First-principles data

PBEsol run on Cd2Th(11-20) surface (space group P6/mmm), 7.5 Å film (remark: doubtful) finished: density of states within about 0.2 eV of the Fermi energy = 1.014 states/eV per atom
r²SCAN run on PbCuY, thin (10-10)-oriented layer, about 8 Å thick, with Ag for the outermost Cu finished: density of states within about 0.2 eV of the Fermi energy = 0.564 states/eV per atom
v2-sregTM run on HfAgGe2 (space group P4/nmm), (101) surface, 3.6 Å film finished: density of states within about 0.2 eV of the Fermi energy = 0.683 states/eV per atom
BEEF-vdW run on CuIr2Sc3(110) surface (space group P4/mmm), 6.7 Å film finished: density of states within about 0.2 eV of the Fermi energy = 0.648 states/eV per atom
WC run on PtMoVTi(110) surface (space group F-43m), 8.7 Å film finished: density of states within about 0.2 eV of the Fermi energy = 0.983 states/eV per atom
SCAN+rVV10 run on AlCuV (space group P4/nmm) finished: density of states within about 0.2 eV of the Fermi energy = 0.511 states/eV per atom
r²SCAN run on CuAg5, thin (010)-oriented layer, about 8 Å thick ({11-20} on the underlying hexagonal axes), with Zn for the outermost Ag finished: density of states within about 0.2 eV of the Fermi energy = 0.325 states/eV per atom
optB88-vdW run on IrFe3 (space group Pmmn) finished: density of states within about 0.2 eV of the Fermi energy = 1.239 states/eV per atom, largest local spin magnetic moment μ_spin = 0.002 Bohr magnetons